Relaxed structures from a DFT study of interstitial Si at the C core of the Lomer edge dislocation in SiC (F-43m)

They can include metastable forms and reference structures, such as a clean host or a free molecule. Learned potentials proposed many of the starting structures, and made any amorphous part.

The defect in the dipole's cell (C280Si281), relaxed in r2SCAN:
561
Lattice="15.3561 -15.482 -1.5404 15.3562 15.482 1.5401 0 0 12.3218" pbc="T T T"
Si 15.342 -13.815 0.001
C 16.993 -12.718 0.001
C 13.94 -12.65 0.002
Si 15.758 -9.394 0.003
Si 18.838 -9.428 0.001
Si 12.742 -9.331 0.002
Si 9.725 -9.241 -0.005
C 14.277 -8.273 0.002
C 17.317 -8.299 0.002
C 20.436 -8.332 0
C 8.187 -8.224 -0.003
C 11.264 -8.233 -0.002
Si 6.654 -5.181 0.001
Si 9.721 -5.181 0.001
Si 12.722 -5.088 0.002
Si 15.713 -4.997 0.003
Si 18.8 -4.948 0.004
Si 21.963 -4.835 -0.013
Si 25.124 -4.835 -0.013
C 8.187 -4.191 0.001
C 5.188 -4.073 0.001
C 11.187 -4.073 0.001
C 14.144 -3.916 0.002
C 17.187 -3.864 0.003
C 20.304 -3.787 0.003
C 26.783 -3.787 0.004
C 23.544 -3.62 -0.035
Si 7.041 -1.047 0.001
Si 9.333 -1.047 0.001
Si 4.199 -0.679 0.001
Si 12.176 -0.679 0
Si 1.161 -0.582 0
Si 15.213 -0.582 0
Si 18.304 -0.51 -0.001
Si 28.783 -0.51 -0.001
Si 21.476 -0.358 0.003
Si 25.612 -0.358 0.004
C 15.092 -14.903 1.54
Si 14.091 -11.564 1.54
Si 17.142 -11.624 1.541
C 15.678 -10.488 1.54
C 18.774 -10.549 1.54
C 12.682 -10.388 1.541
Si 8.187 -7.212 1.541
Si 11.265 -7.211 1.541
Si 14.283 -7.205 1.541
Si 17.323 -7.189 1.542
Si 20.438 -7.179 1.538
Si 23.543 -7.173 1.538
C 6.645 -6.198 1.541
C 9.729 -6.198 1.541
C 12.767 -6.136 1.541
C 15.778 -6.087 1.542
C 18.857 -6.068 1.543
C 21.989 -6 1.535
Si 8.187 -3.185 1.541
Si 5.258 -3.028 1.541
Si 11.117 -3.028 1.541
Si 14.023 -2.828 1.541
Si 17.073 -2.759 1.54
Si 20.232 -2.659 1.539
Si 26.855 -2.659 1.539
Si 23.544 -2.508 1.526
C 6.774 -2.057 1.541
C 9.6 -2.057 1.541
C 3.944 -1.763 1.54
C 12.431 -1.763 1.54
C 15.441 -1.671 1.54
C 18.53 -1.607 1.538
C 28.557 -1.607 1.538
C 21.742 -1.471 1.536
C 25.345 -1.471 1.537
Si 6.249 1.441 1.541
Si 10.126 1.44 1.541
Si 3.071 1.603 1.541
Si 13.304 1.603 1.541
Si 16.389 1.667 1.541
Si 19.409 1.76 1.543
Si 27.678 1.76 1.543
Si 22.25 2.062 1.534
Si 24.837 2.063 1.536
C 8.187 2.42 1.541
C 4.798 2.664 1.541
C 11.577 2.664 1.541
C 14.738 2.764 1.541
C 17.791 2.832 1.542
C 20.693 3.03 1.539
C 26.394 3.03 1.54
C 23.544 3.294 1.532
Si 6.627 5.969 1.541
Si 9.748 5.969 1.541
Si 12.892 6.053 1.542
Si 15.973 6.088 1.543
Si 18.989 6.15 1.542
Si 22.006 6.241 1.535
C 8.187 7.14 1.54
C 11.294 7.15 1.541
C 14.414 7.183 1.542
C 17.453 7.209 1.543
C 20.466 7.249 1.538
Si 19.009 10.394 1.542
Si 12.931 10.534 1.544
Si 16.018 10.485 1.543
C 14.544 11.618 1.543
C 17.586 11.565 1.542
Si 15.342 -13.815 3.08
C 16.993 -12.718 3.08
C 13.941 -12.65 3.079
Si 15.758 -9.395 3.079
Si 18.839 -9.428 3.079
Si 12.742 -9.332 3.079
Si 9.725 -9.241 3.086
C 14.278 -8.273 3.079
C 17.317 -8.3 3.079
C 20.438 -8.329 3.08
C 8.187 -8.224 3.084
C 11.265 -8.233 3.083
Si 6.653 -5.18 3.08
Si 9.722 -5.179 3.08
Si 12.725 -5.086 3.08
Si 15.72 -4.993 3.08
Si 18.809 -4.94 3.08
Si 21.964 -4.849 3.08
Si 25.123 -4.849 3.08
C 8.187 -4.19 3.08
C 5.185 -4.072 3.08
C 11.189 -4.072 3.08
C 14.15 -3.914 3.08
C 17.198 -3.859 3.08
C 20.322 -3.778 3.08
C 26.765 -3.779 3.081
C 23.544 -3.659 3.08
Si 7.04 -1.046 3.08
Si 9.335 -1.046 3.081
Si 4.192 -0.679 3.081
Si 12.183 -0.679 3.08
Si 1.147 -0.583 3.081
Si 15.227 -0.583 3.081
Si 18.329 -0.513 3.08
Si 28.758 -0.513 3.081
Si 21.529 -0.368 3.08
Si 25.558 -0.368 3.081
C 5.91 0.379 3.081
C 10.464 0.379 3.081
C 2.819 0.518 3.081
C 13.556 0.518 3.08
C 16.639 0.579 3.08
C 19.736 0.673 3.08
C 27.351 0.674 3.081
C 22.722 1.052 3.079
C 24.365 1.052 3.082
Si 8.187 3.594 3.081
Si 4.921 3.773 3.081
Si 11.453 3.773 3.081
Si 14.589 3.857 3.081
Si 17.64 3.918 3.081
Si 20.603 4.08 3.08
Si 26.484 4.08 3.081
Si 23.544 4.257 3.08
C 6.602 4.804 3.081
C 9.772 4.804 3.081
C 12.957 4.933 3.081
C 16.053 4.994 3.081
C 19.049 5.093 3.08
C 22.014 5.241 3.08
C 25.073 5.241 3.081
Si 11.293 8.303 3.079
Si 14.408 8.292 3.082
Si 17.448 8.277 3.082
Si 20.466 8.271 3.081
C 18.963 9.345 3.081
C 12.874 9.414 3.083
C 15.953 9.394 3.082
C 9.742 9.482 3.075
Si 14.658 12.723 3.081
Si 17.707 12.654 3.081
C 16.29 13.811 3.08
C 15.109 -14.898 4.622
Si 14.105 -11.557 4.615
Si 17.15 -11.621 4.618
C 15.687 -10.483 4.618
C 18.779 -10.547 4.619
C 12.693 -10.383 4.617
Si 8.187 -7.207 4.622
Si 11.268 -7.208 4.621
Si 14.284 -7.206 4.619
Si 17.323 -7.19 4.618
Si 20.438 -7.179 4.622
Si 23.543 -7.173 4.623
C 6.644 -6.196 4.621
C 9.731 -6.196 4.621
C 12.77 -6.135 4.62
C 15.778 -6.088 4.619
C 18.857 -6.068 4.618
C 21.989 -6 4.626
Si 8.187 -3.185 4.62
Si 5.257 -3.028 4.62
Si 11.117 -3.028 4.62
Si 14.024 -2.828 4.62
Si 17.073 -2.759 4.621
Si 20.232 -2.659 4.622
Si 26.855 -2.659 4.622
Si 23.544 -2.509 4.635
C 6.774 -2.056 4.62
C 9.6 -2.057 4.62
C 3.943 -1.763 4.621
C 12.431 -1.763 4.621
C 15.441 -1.671 4.621
C 18.53 -1.607 4.623
C 28.557 -1.607 4.623
C 21.742 -1.471 4.624
C 25.345 -1.471 4.624
Si 6.249 1.44 4.62
Si 10.125 1.44 4.62
Si 3.071 1.603 4.62
Si 13.304 1.603 4.62
Si 16.389 1.667 4.62
Si 19.41 1.76 4.618
Si 27.678 1.76 4.618
Si 22.251 2.062 4.625
Si 24.838 2.063 4.626
C 8.187 2.42 4.62
C 4.798 2.664 4.62
C 11.577 2.664 4.62
C 14.738 2.764 4.62
C 17.791 2.832 4.619
C 20.694 3.029 4.621
C 26.395 3.03 4.622
C 23.544 3.294 4.628
Si 6.627 5.971 4.62
Si 9.747 5.97 4.62
Si 12.891 6.054 4.62
Si 15.973 6.087 4.619
Si 18.989 6.15 4.619
Si 22.006 6.241 4.626
C 8.187 7.142 4.62
C 11.292 7.153 4.62
C 14.413 7.182 4.62
C 17.453 7.208 4.619
C 20.466 7.249 4.623
Si 19.005 10.396 4.62
Si 12.922 10.541 4.621
Si 16.011 10.489 4.621
C 14.533 11.623 4.621
C 17.581 11.568 4.62
Si 15.379 -13.807 6.158
C 17.014 -12.712 6.159
C 13.98 -12.635 6.156
Si 15.761 -9.394 6.159
Si 18.84 -9.428 6.16
Si 12.745 -9.331 6.16
Si 9.729 -9.235 6.164
C 14.28 -8.273 6.16
C 17.319 -8.299 6.159
C 20.437 -8.331 6.161
C 8.187 -8.221 6.162
C 11.268 -8.23 6.161
Si 6.653 -5.179 6.16
Si 9.722 -5.179 6.16
Si 12.723 -5.087 6.16
Si 15.713 -4.997 6.158
Si 18.8 -4.948 6.157
Si 21.963 -4.835 6.174
Si 25.124 -4.836 6.174
C 8.187 -4.19 6.16
C 5.187 -4.073 6.16
C 11.188 -4.072 6.16
C 14.145 -3.916 6.16
C 17.187 -3.864 6.158
C 20.304 -3.787 6.157
C 26.783 -3.788 6.158
C 23.544 -3.62 6.195
Si 7.041 -1.047 6.16
Si 9.333 -1.047 6.16
Si 4.199 -0.679 6.161
Si 12.176 -0.679 6.161
Si 1.161 -0.582 6.161
Si 15.213 -0.582 6.161
Si 18.304 -0.51 6.162
Si 28.783 -0.51 6.162
Si 21.476 -0.358 6.157
Si 25.611 -0.358 6.158
C 5.915 0.38 6.161
C 10.46 0.38 6.161
C 2.828 0.52 6.162
C 13.546 0.52 6.161
C 16.622 0.584 6.163
C 19.706 0.686 6.16
C 27.381 0.686 6.161
C 22.714 1.038 6.175
C 24.373 1.038 6.176
Si 8.187 3.595 6.16
Si 4.925 3.775 6.16
Si 11.449 3.775 6.16
Si 14.58 3.861 6.158
Si 17.626 3.925 6.155
Si 20.587 4.085 6.159
Si 26.5 4.085 6.159
Si 23.544 4.235 6.183
C 6.604 4.805 6.16
C 9.771 4.805 6.16
C 12.952 4.935 6.16
C 16.044 4.998 6.158
C 19.038 5.099 6.157
C 22.016 5.23 6.172
C 25.072 5.23 6.172
Si 11.293 8.303 6.162
Si 14.408 8.292 6.159
Si 17.447 8.276 6.159
Si 20.463 8.274 6.161
C 18.961 9.347 6.16
C 12.874 9.413 6.158
C 15.952 9.394 6.159
C 9.742 9.482 6.166
Si 14.658 12.723 6.161
Si 17.707 12.654 6.161
C 16.29 13.811 6.161
C 15.196 -14.89 7.701
Si 14.111 -11.555 7.701
Si 17.155 -11.62 7.701
C 15.691 -10.482 7.701
C 18.781 -10.546 7.701
C 12.695 -10.384 7.701
Si 8.187 -7.206 7.701
Si 11.268 -7.207 7.701
Si 14.283 -7.206 7.701
Si 17.321 -7.191 7.7
Si 20.435 -7.181 7.701
Si 23.543 -7.175 7.703
C 6.644 -6.196 7.701
C 9.731 -6.196 7.701
C 12.769 -6.134 7.701
C 15.776 -6.089 7.7
C 18.854 -6.069 7.7
C 21.984 -6.005 7.704
Si 8.187 -3.187 7.701
Si 5.263 -3.03 7.7
Si 11.112 -3.03 7.7
Si 14.007 -2.832 7.7
Si 17.036 -2.768 7.698
Si 20.163 -2.675 7.692
Si 26.924 -2.675 7.692
C 6.777 -2.058 7.7
C 9.598 -2.058 7.7
C 3.955 -1.762 7.702
C 12.419 -1.762 7.702
C 15.413 -1.67 7.702
C 18.467 -1.606 7.704
C 28.62 -1.606 7.704
C 21.568 -1.434 7.7
C 25.518 -1.434 7.701
Si 6.259 1.442 7.7
Si 10.116 1.442 7.7
Si 3.09 1.607 7.7
Si 13.285 1.606 7.7
Si 16.352 1.675 7.698
Si 19.344 1.782 7.689
Si 27.743 1.782 7.69
Si 22.193 2.056 7.699
Si 24.894 2.056 7.7
C 8.187 2.42 7.7
C 4.808 2.666 7.7
C 11.567 2.666 7.7
C 14.717 2.77 7.699
C 17.751 2.847 7.696
C 20.654 3.038 7.693
C 26.433 3.038 7.693
C 23.544 3.239 7.737
Si 6.628 5.969 7.701
Si 9.747 5.969 7.701
Si 12.89 6.054 7.7
Si 15.97 6.088 7.699
Si 18.986 6.151 7.699
Si 22.002 6.247 7.704
C 8.187 7.14 7.702
C 11.293 7.15 7.701
C 14.412 7.183 7.7
C 17.451 7.209 7.7
C 20.462 7.252 7.701
Si 19.008 10.394 7.7
Si 12.931 10.534 7.697
Si 16.017 10.485 7.699
C 14.544 11.618 7.698
C 17.586 11.566 7.7
Si 23.544 -2.418 7.799
Si 15.379 -13.807 9.245
C 17.014 -12.712 9.243
C 13.979 -12.635 9.247
Si 15.76 -9.394 9.243
Si 18.84 -9.428 9.242
Si 12.745 -9.331 9.243
Si 9.729 -9.235 9.238
C 14.279 -8.273 9.242
C 17.318 -8.299 9.242
C 20.437 -8.332 9.242
C 8.187 -8.221 9.24
C 11.268 -8.23 9.241
Si 6.654 -5.18 9.241
Si 9.721 -5.18 9.241
Si 12.721 -5.088 9.242
Si 15.709 -4.999 9.242
Si 18.794 -4.948 9.241
Si 21.955 -4.847 9.241
Si 25.132 -4.847 9.242
C 8.187 -4.19 9.241
C 5.189 -4.073 9.242
C 11.186 -4.073 9.242
C 14.141 -3.916 9.242
C 17.18 -3.865 9.241
C 20.296 -3.784 9.241
C 26.791 -3.784 9.242
C 23.544 -3.667 9.241
Si 7.045 -1.051 9.241
Si 9.33 -1.051 9.242
Si 4.22 -0.68 9.242
Si 12.154 -0.68 9.242
Si 1.219 -0.582 9.242
Si 15.156 -0.582 9.242
Si 18.149 -0.518 9.241
Si 28.938 -0.518 9.241
Si 21.049 -0.356 9.241
Si 26.037 -0.356 9.242
Si 23.543 -0.167 9.241
C 5.927 0.381 9.242
C 10.447 0.381 9.242
C 2.861 0.523 9.242
C 13.514 0.523 9.242
C 16.535 0.592 9.241
C 19.465 0.704 9.241
C 27.622 0.704 9.242
C 22.195 1.022 9.241
C 24.892 1.022 9.242
Si 8.187 3.595 9.242
Si 4.928 3.775 9.242
Si 11.447 3.775 9.242
Si 14.576 3.862 9.241
Si 17.62 3.927 9.241
Si 20.586 4.085 9.241
Si 26.501 4.085 9.242
Si 23.543 4.249 9.241
C 6.605 4.804 9.242
C 9.77 4.804 9.242
C 12.95 4.935 9.241
C 16.04 5 9.241
C 19.035 5.098 9.241
C 22.011 5.236 9.241
C 25.076 5.236 9.241
Si 11.296 8.3 9.242
Si 14.41 8.291 9.241
Si 17.448 8.276 9.241
Si 20.463 8.275 9.241
C 18.962 9.348 9.241
C 12.877 9.413 9.24
C 15.955 9.393 9.24
C 9.747 9.477 9.244
Si 14.694 12.714 9.238
Si 17.724 12.65 9.24
C 16.317 13.812 9.242
Si 23.544 -2.417 10.684
C 23.543 3.239 10.745
C 15.109 -14.898 10.78
Si 14.105 -11.556 10.788
Si 17.15 -11.621 10.784
C 15.687 -10.483 10.785
C 18.778 -10.547 10.783
C 12.693 -10.382 10.786
Si 8.187 -7.208 10.781
Si 11.267 -7.208 10.782
Si 14.282 -7.206 10.783
Si 17.32 -7.19 10.783
Si 20.434 -7.181 10.782
Si 23.543 -7.175 10.781
C 6.644 -6.196 10.782
C 9.73 -6.196 10.782
C 12.768 -6.135 10.782
C 15.776 -6.089 10.783
C 18.854 -6.069 10.783
C 21.984 -6.005 10.779
Si 8.187 -3.187 10.783
Si 5.263 -3.03 10.783
Si 11.111 -3.03 10.783
Si 14.007 -2.832 10.783
Si 17.036 -2.768 10.785
Si 20.163 -2.675 10.791
Si 26.924 -2.675 10.791
C 6.777 -2.058 10.783
C 9.598 -2.058 10.783
C 3.955 -1.762 10.782
C 12.419 -1.762 10.782
C 15.413 -1.67 10.781
C 18.467 -1.606 10.779
C 28.62 -1.606 10.779
C 21.568 -1.434 10.782
C 25.519 -1.434 10.783
Si 6.259 1.442 10.783
Si 10.116 1.442 10.783
Si 3.09 1.607 10.783
Si 13.285 1.607 10.783
Si 16.352 1.675 10.785
Si 19.344 1.782 10.793
Si 27.743 1.782 10.793
Si 22.192 2.056 10.783
Si 24.893 2.056 10.784
C 8.187 2.42 10.783
C 4.808 2.666 10.783
C 11.567 2.666 10.783
C 14.717 2.77 10.784
C 17.751 2.847 10.787
C 20.653 3.039 10.789
C 26.433 3.039 10.79
Si 6.627 5.969 10.782
Si 9.747 5.969 10.782
Si 12.891 6.053 10.783
Si 15.971 6.088 10.783
Si 18.986 6.151 10.783
Si 22.002 6.247 10.778
C 8.187 7.139 10.782
C 11.294 7.15 10.782
C 14.412 7.183 10.783
C 17.452 7.209 10.782
C 20.463 7.252 10.781
Si 19.01 10.394 10.782
Si 12.937 10.533 10.782
Si 16.022 10.483 10.782
C 14.551 11.617 10.782
C 17.59 11.566 10.782
C 5.915 0.38 12.322
C 10.46 0.38 12.322
C 2.828 0.52 12.322
C 13.546 0.52 12.322
C 16.622 0.584 12.32
C 19.706 0.686 12.322
C 27.381 0.686 12.322
C 22.714 1.038 12.306
C 24.373 1.038 12.309
Si 8.187 3.595 12.323
Si 4.925 3.774 12.323
Si 11.45 3.774 12.323
Si 14.581 3.861 12.325
Si 17.626 3.925 12.328
Si 20.587 4.085 12.323
Si 26.5 4.085 12.324
Si 23.544 4.235 12.299
C 6.604 4.804 12.323
C 9.771 4.804 12.323
C 12.953 4.935 12.324
C 16.044 4.999 12.325
C 19.038 5.1 12.325
C 22.015 5.23 12.311
C 25.072 5.23 12.311
Si 11.297 8.3 12.322
Si 14.41 8.291 12.324
Si 17.449 8.275 12.323
Si 20.464 8.274 12.322
C 18.963 9.347 12.323
C 12.877 9.413 12.324
C 15.955 9.393 12.324
C 9.747 9.477 12.32
Si 14.694 12.714 12.325
Si 17.724 12.65 12.324
C 16.318 13.812 12.322
